DFT results

At the PBEsol level, cubic SrTiO$_{3}$ (space group Pm$\bar{3}$m) (-0.8% uniaxial strain along [111]) shows an E$_{strained}$ − E$_{unstrained}$ of 0.722 meV/atom and a σ$_{uniaxial}$ (tensile > 0) of -2.299 GPa.

At the CHGNet 0.3.0 (machine-learned potential) level, ThPt$_{2}$Si$_{2}$ (space group P4/nmm) (-2% biaxial strain in the (001) plane) shows an E$_{strained}$ − E$_{unstrained}$ of 3.704 meV/atom and a mean in-plane stress (negative in compression) of -1.752 GPa.

According to MACE-MPA-0 (machine-learned potential), La$_{3}$Sc (space group Imm2) (+1.2% uniaxial strain along [010]) has an E$_{strained}$ − E$_{unstrained}$ of 0.854 meV/atom and a σ$_{uniaxial}$ (tensile > 0) of 0.659 GPa.

At the PBE level, ScNb$_{3}$ (space group P2/m) (-2% uniaxial strain along [100]) (remark: doubtful) shows an E$_{strained}$ − E$_{unstrained}$ of 1.649 meV/atom.

According to PBE, SiC (space group Imm2) (-4.5% biaxial strain in the (001) plane, other dimensions held) has an E$_{strained}$ − E$_{unstrained}$ of 67.05 meV/atom and a mean in-plane stress (negative in compression) of -23.16 GPa.

At the PBEsol level, baddeleyite-type TiO$_{2}$ (-0.5% biaxial strain in the (010) plane) shows an E$_{strained}$ − E$_{unstrained}$ of 0.633 meV/atom and a mean in-plane stress (negative in compression) of -1.485 GPa.

At the PBEsol level, BaSbCl (space group Cc) (+1.5% uniaxial strain along [010], other dimensions held) (remark: doubtful: a control may not isolate what it is meant to, or may not be quite as described) shows an E$_{strained}$ − E$_{unstrained}$ of 1.577 meV/atom and a σ$_{uniaxial}$ (tensile > 0) of 0.329 GPa.

According to PET-OMat-S (machine-learned potential), ordered InP$_{0.2}$As$_{0.8}$ (space group Cm) (-4.5% biaxial strain in the (001) plane) has an E$_{strained}$ − E$_{unstrained}$ of 33.17 meV/atom and a mean in-plane stress (negative in compression) of -4.144 GPa.

According to PET-OMat-S (machine-learned potential), TaW (space group Cmmm) (+2.4% biaxial strain in the (001) plane, other dimensions held) has an E$_{strained}$ − E$_{unstrained}$ of 29.41 meV/atom and a mean in-plane stress (negative in compression) of 10.96 GPa.

According to rigid-ion Morse (force field), Sr$_{7}$CaTi$_{8}$O$_{24}$ (space group Pm$\bar{3}$m) (-1% biaxial strain in the (111) plane) has an E$_{strained}$ − E$_{unstrained}$ of 2.904 meV/atom and a mean in-plane stress (negative in compression) of -3.951 GPa.

At the MACE-MPA-0 (machine-learned potential) level, CaLu2ZrCu4 (space group R-3m) (+0.75% uniaxial strain along [0001]) shows an E$_{strained}$ − E$_{unstrained}$ of 0.244 meV/atom and a σ$_{uniaxial}$ (tensile > 0) of 0.532 GPa.

At the SevenNet-l3i5 (machine-learned potential) level, ordered AlP$_{0.5}$As$_{0.5}$ (space group R3m) (-1% biaxial strain in the (0001) plane) shows an E$_{strained}$ − E$_{unstrained}$ of 2.269 meV/atom and a mean in-plane stress (negative in compression) of -1.680 GPa.

According to PET-MAD-S 1.6 (machine-learned potential), Ta2Nb3VN6 (space group P3m1) (+3% uniaxial strain along [1-100], other dimensions held) has an E$_{strained}$ − E$_{unstrained}$ of 15.74 meV/atom and a σ$_{uniaxial}$ (tensile > 0) of 15.43 GPa.

According to LDA, Pb$_{2}$Sn$_{4}$Se$_{3}$Te$_{3}$ (space group P2/m) (-1.2% biaxial strain in the (001) plane) has an E$_{strained}$ − E$_{unstrained}$ of 2.116 meV/atom and a mean in-plane stress (negative in compression) of -0.986 GPa.

According to PBEsol, CuAu-ordered In$_{0.5}$Ga$_{0.5}$Sb (space group P$\bar{4}$m2) (+2% uniaxial strain along [110]) has an E$_{strained}$ − E$_{unstrained}$ of 1.609 meV/atom and a σ$_{uniaxial}$ (tensile > 0) of 0.904 GPa.

According to GFN1-xTB (tight binding), spinel MgGa2O4 (space group Fd-3m) (-1% biaxial strain in the (001) plane) has an E$_{strained}$ − E$_{unstrained}$ of 0.633 meV/atom and a mean in-plane stress (negative in compression) of -0.932 GPa.

According to GFN1-xTB (tight binding), zinc-blende GaN (+1% uniaxial strain along [111]) has an E$_{strained}$ − E$_{unstrained}$ of 0.675 meV/atom and a σ$_{uniaxial}$ (tensile > 0) of 1.690 GPa.

At the vdW-DF level, LiNbCl$_{6}$ (space group R$\bar{3}$) (-2.4% uniaxial strain along [0001]) shows an E$_{strained}$ − E$_{unstrained}$ of 1.559 meV/atom and a σ$_{uniaxial}$ (tensile > 0) of -0.852 GPa.

At the r²SCAN+rVV10 level, 1T-SnSe$_{2}$ (space group P$\bar{3}$m1) (+1.5% uniaxial strain along [1-100], other dimensions held) shows an E$_{strained}$ − E$_{unstrained}$ of 1.921 meV/atom and a σ$_{uniaxial}$ (tensile > 0) of 1.615 GPa.

At the PBEsol level, InAsO$_{4}$ (space group P3$_{1}$21) (+0.8% biaxial strain in the (0001) plane) shows an E$_{strained}$ − E$_{unstrained}$ of -0.150 meV/atom and a mean in-plane stress (negative in compression) of 0.279 GPa.

According to PBE, SnWO$_{5}$ (space group Pmc2$_{1}$) (+1% biaxial strain in the (100) plane) has an E$_{strained}$ − E$_{unstrained}$ of 1.117 meV/atom and a mean in-plane stress (negative in compression) of 1.062 GPa.

According to SevenNet-l3i5 (machine-learned potential), HgS (space group P6$_{3}$mc) (-1% uniaxial strain along [11-20]) has an E$_{strained}$ − E$_{unstrained}$ of 0.331 meV/atom and a σ$_{uniaxial}$ (tensile > 0) of -0.385 GPa.

At the SevenNet-l3i5 (machine-learned potential) level, MgSiN$_{2}$ (space group P3m1) (+0.5% biaxial strain in the (0001) plane) shows an E$_{strained}$ − E$_{unstrained}$ of 0.686 meV/atom and a mean in-plane stress (negative in compression) of 1.939 GPa.

At the PET-OMat-S (machine-learned potential) level, Fe$_{3}$CoB$_{4}$ (space group Pm) (-2% uniaxial strain along [001]) shows an E$_{strained}$ − E$_{unstrained}$ of 2.786 meV/atom and a σ$_{uniaxial}$ (tensile > 0) of -5.629 GPa.

At the MACE-MPA-0 (machine-learned potential) level, a freestanding sheet of VSe$_{2}$ (+3% uniaxial strain along a shortest lattice vector, other dimensions held) shows an E$_{strained}$ − E$_{unstrained}$ of 5.283 meV/atom and a uniaxial stress as force per unit width (positive for tension) of 1.696 N/m.

At the PBEsol level, IrCoGeSi (space group P2$_{1}$) (+2% uniaxial strain along [001], other dimensions held) shows an E$_{strained}$ − E$_{unstrained}$ of 3.104 meV/atom and a σ$_{uniaxial}$ (tensile > 0) of 3.804 GPa.

According to PBEsol, SnPbSeTe (space group P4/mmm) (+1.5% uniaxial strain along [001]) has an E$_{strained}$ − E$_{unstrained}$ of 2.556 meV/atom and a σ$_{uniaxial}$ (tensile > 0) of 1.802 GPa.

At the PET-OMat-S (machine-learned potential) level, AlGa2N3 (space group Imm2) (+1.5% biaxial strain in the (001) plane, other dimensions held) shows an E$_{strained}$ − E$_{unstrained}$ of 6.129 meV/atom and a mean in-plane stress (negative in compression) of 5.572 GPa.

At the PBE level, a sheet of TiSnSe4 (+4% biaxial strain in its plane) shows an E$_{strained}$ − E$_{unstrained}$ of 24.65 meV/atom and a mean in-plane 2D stress (positive = tensile) of 2.368 N/m.

According to PET-MAD-S 1.6 (machine-learned potential), layered perovskite Sr$_{2}$MoO$_{4}$ (space group I4/mmm) (-1.2% uniaxial strain along [110]) has an E$_{strained}$ − E$_{unstrained}$ of 0.814 meV/atom and a σ$_{uniaxial}$ (tensile > 0) of -1.638 GPa.

At the SevenNet-l3i5 (machine-learned potential) level, ordered InP$_{0.8}$As$_{0.2}$ (space group Imm2) (+3% uniaxial strain along [010]) shows an E$_{strained}$ − E$_{unstrained}$ of 6.097 meV/atom and a σ$_{uniaxial}$ (tensile > 0) of 2.381 GPa.

At the SevenNet-l3i5 (machine-learned potential) level, Sr$_{3}$Hf$_{2}$ZrO$_{9}$ (space group P4/mmm) (+3% biaxial strain in the (001) plane) shows an E$_{strained}$ − E$_{unstrained}$ of 27.66 meV/atom and a mean in-plane stress (negative in compression) of 9.661 GPa.